Computed values

Crystal  Space group  Theory  Result
AsF4KO  P21/c, #14  r2SCAN shifted to the HSE06 gap  refractive index at 589 nm (nearly perpendicular to the bc plane) 1.46; refractive index at 589 nm (along b) 1.47; refractive index at 589 nm (at 3° from c) 1.49
SrBiSbO6  P-31c  r2SCAN shifted to the HSE06 gap  refractive index at 589 nm (across c) 1.99; refractive index at 589 nm (along c) 1.89
SrCaV2O6  Pmc21  r2SCAN+U shifted to the HSE06 gap  refractive index at 589 nm (along a) 2.48; refractive index at 589 nm (along b) 2.88; refractive index at 589 nm (along c) 2.95
AsOSe2Y  P4/nmm, #129  r2SCAN+rVV10 shifted to the HSE06 gap  refractive index at 589 nm (across c) 1.52; refractive index at 589 nm (along c) 2.93
Ac2Br2Si  P-3m1, #164  r2SCAN+rVV10 shifted to the HSE06 gap  refractive index at 589 nm (across c) 2.25; refractive index at 589 nm (along c) 3.10
CLiO7PSn  P21/m, #11  r2SCAN shifted to the HSE06 gap  refractive index at 589 nm (along b) 1.56; refractive index at 589 nm (at 21° from a) 1.60; refractive index at 589 nm (at 16° from c) 1.68
Ag5PdF8  I-4  r2SCAN shifted to the HSE06 gap  refractive index at 589 nm (across c) 0.88; refractive index at 589 nm (along c) 1.18
K2Mg(CO3)2  R-3m  r2SCAN shifted to the HSE06 gap  refractive index at 589 nm (across c) 1.65; refractive index at 589 nm (along c) 1.49
Tl2Cr2GeSe6  C2/m  r2SCAN+rVV10 shifted to the HSE06 gap  refractive index at 589 nm (at 26° from c) 3.77; refractive index at 589 nm (at 11° from a) 4.07; refractive index at 589 nm (along b) 4.02
Dy4S12Si3  P21/c, #14  r2SCAN shifted to the HSE06 gap  refractive index at 589 nm (along b) 2.41; refractive index at 589 nm (at 44° from a) 2.42; refractive index at 589 nm (at 23° from c) 2.45
La2PdS3  C2/c, #15  r2SCAN+rVV10 shifted to the HSE06 gap  refractive index at 589 nm (along b) 3.01; refractive index at 589 nm (nearly perpendicular to the bc plane) 3.03; refractive index at 589 nm (at 5° from c) 3.35
MgInGaS4  I-4  r2SCAN shifted to the HSE06 gap  refractive index at 589 nm (across c) 2.34; refractive index at 589 nm (along c) 2.35
CsF7MnZr  Cmcm, #63  r2SCAN+U shifted to the HSE06 gap  refractive index at 589 nm (along a) 1.55; refractive index at 589 nm (along b) 1.54; refractive index at 589 nm (along c) 1.54
AgBr4Cu  C2/c, #15  r2SCAN+rVV10 shifted to the HSE06 gap  refractive index at 589 nm (at 6° from a) 0.80; refractive index at 589 nm (nearly perpendicular to the ac plane) 1.58; refractive index at 589 nm (nearly perpendicular to the ab plane) 1.85
Br4F2K2Pd  C2/m, #12  r2SCAN+rVV10 shifted to the HSE06 gap  refractive index at 589 nm (nearly perpendicular to the bc plane) 1.86; refractive index at 589 nm (at 7° from c) 2.67; refractive index at 589 nm (along b) 2.80
C6H13O3PSe  Cc  r2SCAN+rVV10 shifted to the HSE06 gap  refractive index at 589 nm (along b) 1.63; refractive index at 589 nm (at 27° from c) 1.65; refractive index at 589 nm (at 38° from a) 1.66
C15H9NO3  P-1, #2  r2SCAN+rVV10 shifted to the HSE06 gap  refractive index at 589 nm (at 3° from a) 1.58; refractive index at 589 nm (at 11° from b) 2.16; refractive index at 589 nm (at 35° from c) 2.40
GaCl  C2/m  r2SCAN+rVV10 shifted to the HSE06 gap  refractive index at 589 nm (along b) 2.98; refractive index at 589 nm (nearly perpendicular to the ab plane) 2.04; refractive index at 589 nm (at 9° from a) 2.15
Pb2Bi2O7  Cm  r2SCAN shifted to the HSE06 gap  refractive index at 589 nm (at 29° from a) 2.67; refractive index at 589 nm (along b) 2.72; refractive index at 589 nm (at 32° from c) 2.74
Br4Cl2Rb2Ta  C2/m, #12  r2SCAN+rVV10 shifted to the HSE06 gap  refractive index at 589 nm (at 3° from c) 1.85; refractive index at 589 nm (nearly perpendicular to the bc plane) 1.94; refractive index at 589 nm (at 3° from b) 2.01
C4H9Br2NO2Pb2  P-1, #2  r2SCAN+rVV10 shifted to the HSE06 gap  refractive index at 589 nm (nearly perpendicular to the bc plane) 1.94; refractive index at 589 nm (at 13° from b) 1.99; refractive index at 589 nm (at 15° from c) 2.04
Tl3SbS4  P-1  r2SCAN+rVV10 shifted to the HSE06 gap  refractive index at 589 nm (at 37° from c) 3.03; refractive index at 589 nm (at 20° from b) 3.09; refractive index at 589 nm (at 54° from c) 3.18
BiO9RhSe3  P212121, #19  r2SCAN shifted to the HSE06 gap + spin-orbit coupling  refractive index at 589 nm (along a) 2.13; refractive index at 589 nm (along b) 2.17; refractive index at 589 nm (along c) 2.12
C24H42As2Cl2Pd  P-1  r2SCAN+rVV10 shifted to the HSE06 gap  refractive index at 589 nm (at 21° from a) 1.76; refractive index at 589 nm (at 30° from b) 1.80; refractive index at 589 nm (at 41° from c) 1.94